DFT results

r2SCAN+rVV10 run on Al2AsSb (R3m), (11-20) surface, 10.5 Å film finished: conduction band minimum below the vacuum level = 4.4 eV
hybrid DFT (HSE06) run on GeBi2S2Te2 (R3m), two-dimensional structure, 1 ML (remark: doubtful: the step to a band edge, which was taken from another method's bands, may not hold here) finished: conduction band minimum below the vacuum level = 5.1 eV
HSE06@PBE run on ordered Cd0.5Zn0.5Se (11-20) surface (P3m1), 8.3 Å slab finished: conduction band minimum below the vacuum level = 3.8 eV
DFT-PBE run on Ga4AlP5 (I-4m2), (100) surface, 5.8 Å film finished: conduction band minimum below the vacuum level = 5.0 eV